{"formula": "WRuOs", "sg": "Cmcm", "xc": "r2SCAN", "net moment [μB per atom]": 0.00}